Simulation summary

Ba3In2P4 [C2/c, monoclinic]; HSE06+SOC; intrinsic S at T = 900 K (DOS scattering model): 647 uV/K
As2Ca3P [P-62m, hexagonal]; HSE06+SOC; intrinsic S at T = 300 K (DOS scattering model): -210 uV/K; intrinsic S at T = 600 K (DOS scattering model): -127 uV/K; intrinsic S at T = 900 K (DOS scattering model): -120 uV/K
α-silver antimony disulfide [C2/c, monoclinic]; r2SCAN+SOC; intrinsic S at T = 900 K (DOS scattering model): -774 uV/K
WC-type niobium(III) nitride; r2SCAN+SOC (remark: The undoped crystal's own electrons and holes change the coefficient by 10 μV/K or more up to 10²⁰ per cm³ at 300 K, up to 10²¹ at 600 K and up to 10²¹ at 900 K, and the second set's often at heavier doping and lower temperature too. Those values hang on the overlap, and on giving electrons and holes the same relaxation time. r2SCAN can close a real gap. HSE06 gives these bands no gap); intrinsic S at T = 300 K (DOS scattering model): 5 uV/K; intrinsic S at T = 600 K (DOS scattering model): -2 uV/K; intrinsic S at T = 900 K (DOS scattering model): -12 uV/K
Al2BaSi2 [I4/mmm, tetragonal]; r2SCAN+SOC (remark: The undoped crystal's own electrons and holes change the coefficient by 10 μV/K or more up to 10²¹ per cm³ at 300 K, up to 10²¹ at 600 K and up to 10²¹ at 900 K, and the second set's often at heavier doping and lower temperature too. Those values hang on the overlap, and on giving electrons and holes the same relaxation time. r2SCAN can close a real gap. HSE06 gives these bands no gap); intrinsic S at T = 300 K (DOS scattering model): -20 uV/K; intrinsic S at T = 600 K (DOS scattering model): -32 uV/K; intrinsic S at T = 900 K (DOS scattering model): -42 uV/K
Ba2BiPZn [P21/m, monoclinic]; r2SCAN+SOC (remark: The undoped crystal's own electrons and holes change the coefficient by 10 μV/K or more up to 10¹⁸ per cm³ at 600 K and up to 10¹⁹ at 900 K, and the second set's often at heavier doping and lower temperature too. Those values hang on the gap, and on giving electrons and holes the same relaxation time. r2SCAN usually makes a gap too narrow. HSE06 gives these bands a gap of 0.64 eV); intrinsic S at T = 300 K (DOS scattering model): 704 uV/K; intrinsic S at T = 600 K (DOS scattering model): 359 uV/K; intrinsic S at T = 900 K (DOS scattering model): 244 uV/K
Pd2P2O7 (palladium(II) diphosphate) [C2/c, monoclinic]; r2SCAN+SOC (remark: The undoped crystal's own electrons and holes change the coefficient by 10 μV/K or more up to 10¹⁹ per cm³ at 900 K, and the second set's often at heavier doping and lower temperature too. Those values, of which some even have their sign reversed, hang on the gap, and on giving electrons and holes the same relaxation time. r2SCAN usually makes a gap too narrow. HSE06 gives these bands a gap of 2.85 eV; The holes are so heavy that they may hop rather than move in bands, which the calculation assumes); intrinsic S at T = 600 K (DOS scattering model): -950 uV/K; intrinsic S at T = 900 K (DOS scattering model): -648 uV/K
HgTe2Zn [P-4m2, tetragonal]; r2SCAN+SOC (remark: The undoped crystal's own electrons and holes change the coefficient by 10 μV/K or more up to 10¹⁸ per cm³ at 600 K and up to 10¹⁹ at 900 K, and the second set's often at heavier doping and lower temperature too. Those values, of which some even have their sign reversed, hang on the gap, and on giving electrons and holes the same relaxation time. r2SCAN usually makes a gap too narrow. HSE06 gives these bands a gap of 0.67 eV); intrinsic S at T = 300 K (DOS scattering model): -496 uV/K; intrinsic S at T = 600 K (DOS scattering model): -244 uV/K; intrinsic S at T = 900 K (DOS scattering model): -163 uV/K
cubic trisodium antimonide; HSE06+SOC; intrinsic S at T = 600 K (DOS scattering model): -769 uV/K; intrinsic S at T = 900 K (DOS scattering model): -512 uV/K
altaite (lead monotelluride); r2SCAN+SOC (remark: The undoped crystal's own electrons and holes change the coefficient by 10 μV/K or more up to 10¹⁸ per cm³ at 300 K, up to 10¹⁹ at 600 K and up to 10²⁰ at 900 K, and the second set's often at heavier doping and lower temperature too. Those values hang on the gap, and on giving electrons and holes the same relaxation time. r2SCAN usually makes a gap too narrow. HSE06 gives these bands a gap of 0.19 eV); intrinsic S at T = 300 K (DOS scattering model): -83 uV/K; intrinsic S at T = 600 K (DOS scattering model): -87 uV/K; intrinsic S at T = 900 K (DOS scattering model): -71 uV/K
Ba3Zr2S7 [I4/mmm]; HSE06+SOC; intrinsic S at T = 600 K (DOS scattering model): -1039 uV/K; intrinsic S at T = 900 K (DOS scattering model): -722 uV/K
KPrTe2 [R-3m, rhombohedral]; r2SCAN+SOC; intrinsic S at T = 600 K (DOS scattering model): 602 uV/K; intrinsic S at T = 900 K (DOS scattering model): 307 uV/K
ZrRhP [Pnma]; HSE06+SOC; intrinsic S at T = 300 K (DOS scattering model): -39 uV/K; intrinsic S at T = 600 K (DOS scattering model): -42 uV/K; intrinsic S at T = 900 K (DOS scattering model): -44 uV/K
NaSrAs [P-62m]; HSE06+SOC; intrinsic S at T = 900 K (DOS scattering model): -863 uV/K
LaCuOTe (lanthanum copper oxytelluride) [P4/nmm, tetragonal]; r2SCAN+SOC; intrinsic S at T = 600 K (DOS scattering model): -366 uV/K; intrinsic S at T = 900 K (DOS scattering model): -283 uV/K
As4Cd2GeSi [I-4, tetragonal]; HSE06+SOC; intrinsic S at T = 600 K (DOS scattering model): -845 uV/K; intrinsic S at T = 900 K (DOS scattering model): -560 uV/K